crystal, case, method, remark, XPS chemical shift ΔE_b of the In 3d level relative to its mean in the defect-free film [eV]
non-crystalline In–Ga–Zn oxide with [In]:[Ga]:[Zn] = 5:1:6, "In atom (with a share of the trapped electrons; neighbours O at 2.10, 2.11, 2.23 and 2.25 Å; nearest metal In at 2.88 Å; 2.35 Å from the defect) at an O vacancy with one H 2.5 Å away (charge -1; as H on metal; the missing O was bonded to 3 In; the metals nearest to the vacant site are In at 1.9 Å, In at 2.2 Å, In at 2.4 Å, In at 2.5 Å and Ga at 3.6 Å)", HSE06 ΔSCF on r2SCAN geometries, "not checked against measurements; a learned potential made the glass; it may ionize in a larger cell; metals trap two of the electrons, and in HSE06 such forms are almost never as stable as charge +1; includes a lasting rearrangement of the glass; without the cell's charged background, about 0.2 eV higher per unit of positive charge", -0.15
non-crystalline In–Ga–Zn oxide with [In]:[Ga]:[Zn] = 4:1:1, "In atom (with a share of the trapped electrons; neighbours O at 2.05, 2.19, 2.28 and 2.47 Å; nearest metal In at 2.89 Å; 5.79 Å from the defect) at interstitial H (charge -1; as a hydroxyl; nearest metals In at 2.6 Å, In at 2.7 Å, In at 2.8 Å, Zn at 3.2 Å and In at 3.2 Å)", r2SCAN ΔSCF, "not checked against measurements; a learned potential made the glass; it may ionize in a larger cell; metals trap two of the electrons, and in HSE06 such forms are almost never as stable as charge +1; without the cell's charged background, about 0.2 eV higher per unit of positive charge", -0.68
non-crystalline In–Ga–Zn oxide with [In]:[Ga]:[Zn] = 1:1:2, "In atom (with a share of the trapped electrons; neighbours O at 2.11, 2.14, 2.29 and 2.30 Å; nearest metal Ga at 2.67 Å; 1.62 Å from the defect) at an O vacancy (charge 0; the missing O was bonded to 1 In, 1 Ga and 2 Zn; nearest metals Ga at 1.6 Å, In at 1.6 Å, Zn at 2.7 Å, Zn at 2.9 Å and Ga at 3.1 Å)", r2SCAN ΔSCF, not checked against measurements; a learned potential made the glass, -0.18
non-crystalline In–Ga–Zn oxide with [In]:[Ga]:[Zn] = 2:3:1, "In atom (with a share of the trapped electrons; neighbours O at 2.05, 2.13 and 2.18 Å; nearest metal Ga at 2.58 Å; 2.48 Å from the defect) at an O vacancy holding one H (charge -1; as H on metal; the missing O was bonded to 3 In; nearest metals In at 1.8 Å, In at 2.3 Å, In at 2.5 Å, Zn at 2.9 Å and Ga at 3.0 Å)", r2SCAN ΔSCF, "not checked against measurements; a learned potential made the glass; metals trap two of the electrons, and in HSE06 such forms are almost never as stable as charge +1; without the cell's charged background, about 0.2 eV higher per unit of positive charge", -0.48